Simulation summary

C36H42Cr (C2) was studied in r2SCAN+rVV10, where its formation energy from the elements equals -0.01 eV per atom.

NbVMo6 (Amm2) was studied in DFT (r2SCAN), where its formation energy from the elements equals -0.08 eV per atom.

Within DFT (r2SCAN), hexagonal yttrium palladium gallium germanide (Y₃Pd₂Ga₃Ge) (P6̄2m, #189) is found to have a formation energy from the elements of -0.82 eV per atom.

tetragonal TaNb₂Al₂ intermetallic (P4/mbm, #127) was studied in DFT (r2SCAN), where its formation energy from the elements equals -0.34 eV per atom.

orthorhombic Mn₃GeC (Cmcm, #63) was studied in DFT (r2SCAN), where its formation energy from the elements equals -0.15 eV per atom.

Within DFT (r2SCAN), monoclinic potassium thallium yttrium fluoride (KTl₂YF₆) (P2₁/c, #14) is found to have a formation energy from the elements of -3.12 eV per atom.

Within DFT (r2SCAN), triclinic BaSi₇P₁₀ (P1, #1) is found to have a formation energy from the elements of -0.37 eV per atom.

Within DFT (r2SCAN), Zr6C4P (Cmcm) is found to have a formation energy from the elements of -1.10 eV per atom.

Within DFT (r2SCAN), YZr4Co5 (P4/mmm) is found to have a formation energy from the elements of -0.28 eV per atom.

tetragonal Sr₂CaZn₂ intermetallic (P4/mbm, #127) was studied in DFT (r2SCAN), where its formation energy from the elements equals -0.15 eV per atom.

Within DFT (r2SCAN), Mg3Hf2TaN6 (C2/m) is found to have a formation energy from the elements of -1.52 eV per atom.

tetragonal Ra₂InO₃Br (P4/nmm, #129) was studied in DFT (r2SCAN), where its formation energy from the elements equals -2.39 eV per atom.